First-principles data

crystal  symmetry  case  method  remark  result
La$_3$OsO$_7$  Cmcm, #63  -  r²SCAN  -  atomic volume 15 A^3/atom
TbBi$_2$O$_4$I  P4/mmm, #123  at a temperature of 600 K  r²SCAN  -  phonon frequency below which 50% of the heat is carried 62 1/cm; phonon frequency below which 90% of the heat is carried 303 1/cm
YSc$_2$N$_3$  Immm, #71  -  r²SCAN  -  percent change in lattice parameter a per 1% change in volume 0.33; percentage b-axis strain at 1% volumetric strain 0.34; axial strain ε$_c$ (%) at a volume strain of 1% 0.33
K2Zn2Si8O19  C2  -  r²SCAN  -  average vibrational frequency of the potassium atoms 118 1/cm; average vibrational frequency of the zinc atoms 191 1/cm; average vibrational frequency of the silicon atoms 604 1/cm; average vibrational frequency of the oxygen atoms 518 1/cm
ordered Hf$_{0.5}$Ti$_{0.5}$S$_2$  P2/m, #10  conduction electrons  HSE06 + spin-orbit coupling  -  absolute Seebeck coefficient S(T = 900 K) at doping level N = 1e+18 cm⁻³ -572 μV/K; absolute Seebeck coefficient S(T = 900 K) at doping level N = 1e+19 cm⁻³ -553 μV/K; absolute Seebeck coefficient S(T = 900 K) at doping level N = 1e+20 cm⁻³ -360 μV/K; absolute Seebeck coefficient S(T = 900 K) at doping level N = 1e+21 cm⁻³ -178 μV/K
NaMg(SO$_4$)F·2H$_2$O  P2$_1$/m, #11  -  r²SCAN  -  rms displacement u$_{rms}$ of Na along [100] at T = 298 K 0.120 Å; r.m.s. amplitude of vibration of sodium parallel to the b axis at 298 K 0.167 Å; u$_{rms}$ of Na along c at 298 K 0.126 Å; rms displacement u$_{rms}$ of Mg along [100] at T = 298 K 0.096 Å; r.m.s. amplitude of vibration of magnesium parallel to the b axis at 298 K 0.081 Å; u$_{rms}$ of Mg along c at 298 K 0.096 Å
BaMnF$_5$  P2$_1$2$_1$2$_1$, #19  -  r²SCAN+U and HSE06  signs depend on the cell's orientation  piezoelectric tensor component e$_{14}$ 0.12 C/m2; piezoelectric tensor component e$_{25}$ 0.01 C/m2; piezoelectric tensor component e$_{36}$ 0.02 C/m2
BaSrTi2N4  P4mm  -  r²SCAN  -  elastic modulus c$_{11}$ 196 GPa; elastic modulus c$_{12}$ 149 GPa; elastic modulus c$_{13}$ 70.2 GPa; elastic modulus c$_{33}$ 145 GPa; elastic modulus c$_{44}$ 44.9 GPa; elastic modulus c$_{66}$ 131 GPa
MgAg2Cd  Fm-3m  -  r²SCAN  -  plasma frequency 8.7 eV; Fermi-surface rms of the electron group velocity 1.44 ×10⁶ m/s; electron–phonon coupling-weighted log-average phonon energy ħω_log 9.3 meV; coupling-weighted RMS phonon energy 14 meV; electron-phonon coupling constant λ times mean square phonon energy 56 meV²; phonon energy at 50% of the integrated e-ph coupling strength λ 9.4 meV
Ti2Rh  I4/mmm  -  r²SCAN  -  energy of the highest-frequency phonon mode 44 meV
tin(IV) pyrophosphate  P$\bar{1}$, #2  -  r²SCAN  -  E_above_hull 0.0 meV/atom; atomization energy per atom 5.23 eV/atom; density 3.58 g/cm3; formation enthalpy with spin-orbit coupling -2.235 eV/atom
W$_2$O$_3$(PO$_4$)$_2$  Pnma, #62  -  r²SCAN  -  lattice vibrational free energy at 50 K 91 meV/atom; lattice vibrational free energy at 100 K 90 meV/atom; lattice vibrational free energy at 200 K 82 meV/atom; lattice vibrational free energy at 298 K 68 meV/atom; lattice vibrational free energy at 600 K -7 meV/atom; lattice vibrational free energy at 1000 K -158 meV/atom
zinc gallium selenide  P$\bar{4}$2m, #111  -  r²SCAN + spin-orbit coupling  -  σ/τ (undoped, 900 K) 0.00037 ×10¹⁸ per Ω m s
Tb$_3$OsO$_7$  Cmcm, #63  -  r²SCAN  has imaginary modes; without LO-TO splitting  highest phonon wavenumber at q = 0 (without LO–TO splitting) 862 1/cm
TbNiGe2  Cmcm  -  r²SCAN  -  plasma frequency 4.6 eV; Fermi-surface rms of the electron group velocity 0.60 ×10⁶ m/s; sum of the spin-up and spin-down DOS at the Fermi energy 0.40 per eV per atom; λ$_e$-ph 0.46; electron–phonon transport coupling constant λ$_{tr}$ 0.48; λ$_{tr}$-weighted median phonon energy 13 meV
KSb4F13  I-4  -  r²SCAN  -  wavenumber of the highest-lying longitudinal polar phonon 583 1/cm
dysprosium oxysulfate  C2/c, #15  -  r²SCAN  -  ΔE$_f$ -3.0 eV/atom
strontium tellurate  Pbcn, #60  conduction electrons  HSE06 + spin-orbit coupling  -  maximum PF/τ at 300 K 3.0 ×10¹⁰ W/(m K² s); maximum PF/τ at 600 K 8.2 ×10¹⁰ W/(m K² s); maximum PF/τ at 900 K 14 ×10¹⁰ W/(m K² s)
BiScO3  C2/c  Bi 4f core level, reference: bismuth, in space group 166  r²SCAN  -  VBM-referenced binding energy (BE) 157.03 eV; XPS chemical shift 0.03 eV; initial-state contribution to the binding energy shift -1.23 eV; screening correction to the initial-state core-level shift 1.26 eV
La2N2S  C2/c  -  r²SCAN + spin-orbit coupling  The undoped crystal's own electrons and holes change the coefficient by 10 μV/K or more up to 10¹⁹ per cm³ at 900 K, and the second set's often at heavier doping and lower temperature too. Those values hang on the gap, and on giving electrons and holes the same relaxation time. r2SCAN usually makes a gap too narrow. HSE06 gives these bands a gap of 1.26 eV  σ/τ (undoped, 600 K) 0.0045 ×10¹⁸ per Ω m s; σ/τ (undoped, 900 K) 0.13 ×10¹⁸ per Ω m s
ordered MgTe$_{0.5}$S$_{0.5}$  R3m, #160  -  r²SCAN + spin-orbit coupling  -  thermopower of the undoped material at 900 K assuming DOS-proportional scattering -966 μV/K
ZnSn$_2$F$_6$  P2$_1$/c, #14  at a temperature of 300 K  r²SCAN  -  third- to second-order force ratio F$_3$/F$_2$ in percent at classical thermal displacements 24; percent 4-phonon contribution to τ⁻¹ of heat-carrying phonons 21; tunnelling contribution as a percentage of thermal conductivity 34
Rb$_2$As$_3$  Fmmm, #69  -  r²SCAN + spin-orbit coupling  The undoped crystal's own electrons and holes change the coefficient by 10 μV/K or more up to 10¹⁸ per cm³ at 600 K and up to 10¹⁹ at 900 K, and the second set's often at heavier doping and lower temperature too. Those values hang on the gap, and on giving electrons and holes the same relaxation time. r2SCAN usually makes a gap too narrow. HSE06 gives these bands a gap of 0.93 eV  intrinsic electrical conductivity in the a direction divided by the relaxation time at 600 K 0.0088 ×10¹⁸ per Ω m s; intrinsic electrical conductivity in the a direction divided by the relaxation time at 900 K 0.14 ×10¹⁸ per Ω m s; intrinsic electrical conductivity in the b direction divided by the relaxation time at 600 K 0.011 ×10¹⁸ per Ω m s; intrinsic electrical conductivity in the b direction divided by the relaxation time at 900 K 0.18 ×10¹⁸ per Ω m s; conductivity-to-relaxation-time ratio (undoped, c direction, 600 K) 0.0076 ×10¹⁸ per Ω m s; conductivity-to-relaxation-time ratio (undoped, c direction, 900 K) 0.095 ×10¹⁸ per Ω m s
Sr$_2$ScGaO$_5$  Ima2, #46  conduction electrons  HSE06 + spin-orbit coupling  -  absolute Seebeck coefficient S(T = 600 K) at doping level N = 1e+18 cm⁻³ -484 μV/K; absolute Seebeck coefficient S(T = 600 K) at doping level N = 1e+19 cm⁻³ -289 μV/K; absolute Seebeck coefficient S(T = 600 K) at doping level N = 1e+20 cm⁻³ -118 μV/K